First-principles data

r2SCAN+rVV10 with HSE06 band edges run on Ag1 P2 Sc1 Se6 (space group P-31c, No. 163), Sc vacancy (V_Sc) (remark: further charges may be stable) finished: unpaired electron count at charge 0 = 3, unpaired electron count at charge -1 = 2, unpaired electron count at charge -2 = 1, unpaired electron count at charge -3 = 0.00
r2SCAN with HSE06 band edges run on wurtz-stannite Ag2CdSiS4, S antisite on the Cd site (S_Cd) (remark: further charges may be stable) finished: unpaired electron count at charge 0 = 0.00, unpaired electron count at charge -1 = 1, unpaired electron count at charge -2 = 0.00